Calculated properties

Formula  Space group  Case  Theory  Unit-cell parameter a [Å]  Cell parameter along the c axis [Å]  Average of the 6 shortest interatomic distances from the doping site [Å]  Relative change in volume per atom [%]
Zr3NbC4  R-3m  B substituting for C (next to 6 Zr), 1 in 16  r2SCAN meta-GGA  3.293  32.34  2.369  0.647